Simulation summary

An O atom (bonded to 1 Ga and 3 Zn; 3.59 Å from the defect) at an O vacancy holding two H (charge +2; as one H on metal and a hydroxyl; the missing O was bonded to 2 In, 1 Ga and 1 Zn; nearest metals Ga at 1.7 Å, Zn at 2.2 Å, In at 2.3 Å, In at 2.3 Å and In at 3.7 Å) in a-InGaZnO4 (cooling rate 270 K/ps) was studied in r2SCAN (remark: such values missed their lab check; a learned potential made the glass), where its C_Q (e²qQ/h) of ¹⁷O equals -4.21 MHz and its asymmetry parameter of the nuclear quadrupole interaction equals 0.37.